Bi3SbSe6, 2D sheet
functional: PBE
remark: doubtful: it includes the strain energy of another functional's geometry
formation energy: -0.34 eV per atom

LuCsS2 (space group R-3m)
functional: PBE
static dielectric constant: 13.4

cubic perovskite STO, biaxially strained by +2% in the (110) plane, cell otherwise fixed
functional: PBE
energy relative to the unstrained cell: 11.33 meV/atom
mean in-plane stress, positive in tension: 7.424 GPa

Sn3SeTe2 (space group P-3m1)
functional: PET-OMAD-S (machine-learned potential)
volume: 29.3 Å³ per atom